DFT results

Within ωB97M-V/SMD//B3LYP-D4 with no outer waters, [CrOF5]- (solvent: water) (octahedral, S = 0) is found to have a lowest Cr–F Wiberg bond index of 0.42, a maximum Cr–F Wiberg bond index of 0.68 and a Cr–O(oxo) Wiberg bond order of 2.10.